First-principles data

[HSE06+D3(BJ)] In8Se7S (P3m1), neutral In vacancy (site 2 of 8), 48-atom cell (remark: doubtful): net spin magnetization integrated over the cell = 0.500 μ_B, largest on-site spin moment = 0.036 μ_B
[vdW-DF-cx] rock-salt rubidium bromide (Fm-3m), oxygen substitutional on bromine (OBr), site fraction 1/16: net spin magnetization integrated over the cell = 1 μ_B, largest on-site spin moment = 0.943 μ_B
[mBEEF] Mg3MoO6 (R-3), tantalum substitutional on molybdenum (TaMo) (site 1 of 2), site fraction 1/4: net spin magnetization integrated over the cell = 1 μ_B, largest on-site spin moment = 0.073 μ_B
[DFT-PBEsol] Na4NpO5 (I4/m), neutral neptunium on the sodium site (NpNa), periodic cell with 30 atoms: net spin magnetization integrated over the cell = 9 μ_B
[r2SCAN+rVV10] zinc tungstate (P2/c), gallium substitutional on tungsten (GaW), site fraction 1/4: net spin magnetization integrated over the cell = 3 μ_B, largest on-site spin moment = 0.831 μ_B
[AM05] Ag2ZnGeSe4 (I-4), As substituting for Se, 1 in 16: net spin magnetization integrated over the cell = 0.976 μ_B, largest on-site spin moment = 0.391 μ_B
[DFT-PBEsol] Y2MnSe4 (I4_1/amd), sulfur substitutional on selenium (SSe), site fraction 1/16: net spin magnetization integrated over the cell = 20 μ_B, largest on-site spin moment = 4.256 μ_B
[DFT-PBEsol] strontium aluminate (P6_3), nitrogen substitutional on oxygen (NO) (site 2 of 4), site fraction 1/24: net spin magnetization integrated over the cell = 1 μ_B, largest on-site spin moment = 0.598 μ_B
[DFT-r2SCAN] MoCoGa (I4mm), neutral Mo-on-Ga antisite, 27-atom cell (remark: doubtful): net spin magnetization integrated over the cell = 9.049 μ_B
[OFR2] Ca4Hf4O11 (Pm), lanthanum substitutional on hafnium (LaHf) (6-fold site), site fraction 1/8: net spin magnetization integrated over the cell = 1 μ_B, largest on-site spin moment = 0.097 μ_B
[r2SCAN+D3(BJ)-ATM] ZrSe2Br2 (C2/m), sulfur substitutional on bromine (SBr), site fraction 1/12: net spin magnetization integrated over the cell = 1 μ_B, largest on-site spin moment = 0.204 μ_B
[r2SCAN+D3(BJ)-ATM] double perovskite MgLa2GeO6, aluminum substitutional on germanium (AlGe), site fraction 1/4: net spin magnetization integrated over the cell = 0.937 μ_B, largest on-site spin moment = 0.063 μ_B